Computed values

DFT (r2SCAN) run on V_O in a-In-Ga-Zn-O (In:Ga:Zn = 1:3:6), 154-atom sample no. 7, Fermi level at the conduction band minimum, against ½O2 (remark: a learned potential made the glass; not checked against measurements) finished: formation energy at the most stable site (charge +2) = 2.44 eV, formation energy at the most stable site (charge 0) = 2.57 eV
HSE06 (relaxed in HSE06) run on O vacancy in amorphous Ga–Zn–O with a cation ratio Ga:Zn of 5:1, 174-atom sample no. 6, Fermi level at the conduction band minimum, against ½O2 (remark: a learned potential made the glass; not checked against measurements) finished: formation energy at the most stable site (charge +2) = 3.54 eV, formation energy at the most stable site (charge 0) = 2.75 eV
HSE06 (relaxed in HSE06) run on a-In-Ga-Zn-O (In:Ga:Zn = 3:2:1) containing an H_i defect, 174-atom sample no. 3, Fermi level at the conduction band minimum, against ½H2 (remark: a learned potential made the glass; not checked against measurements; includes a lasting rearrangement of the glass) finished: formation energy at the most stable site (charge -1, as a hydroxyl beside two trapped electrons) = 0.61 eV
DFT (r2SCAN) run on a-In-Ga-Zn-O (In:Ga:Zn = 1:3:2) containing an H_i defect, 168-atom sample no. 1, Fermi level at the conduction band minimum, against ½H2 (remark: a learned potential made the glass; not checked against measurements) finished: formation energy at the most stable site (charge +1) = -0.97 eV, formation energy at the most stable site (charge -1, counting only the hydride at -1) = 0.63 eV